Computed values

With r²SCAN, we obtain for Pr3Ni4Ge4 (Immm) a cell volume per atom of 18.8 Å³/atom.